crystal & symmetry & method & remark & result \\
\hline
Mg2Ir5AlB2 & P4/mbm & r2SCAN meta-GGA & - & modulus of rigidity (G) 124 GPa; E-modulus 317 GPa \\
Ge/In₀.₀₆₂₅Al₀.₈₁₂₅Ga₀.₁₂₅As₀.₁₈₇₅P₀.₈₁₂₅ heterostructure grown on Ge(110) & - & HSE06 with spin–orbit coupling & this method failed a lab check: barrier for electrons & conduction band discontinuity ΔEc (positive if higher in In₀.₀₆₂₅Al₀.₈₁₂₅Ga₀.₁₂₅As₀.₁₈₇₅P₀.₈₁₂₅) -0.0428 eV \\
Pa-3 PdSb2(110) on Pm-3m NdHg(110) & - & r2SCAN+rVV10 & - & W_sep 2.24 J m⁻²; minimum distance across the interface d_min 2.93 Å; Φ(PdSb₂) − Φ(NdHg) 0.997 eV \\
TaTe₄ (100) on a TiC (100) substrate & - & r2SCAN+rVV10 & - & W_sep 0.662 J m⁻²; minimum distance across the interface d_min 2.24 Å; Φ(TaTe₄) − Φ(TiC) 0.275 eV \\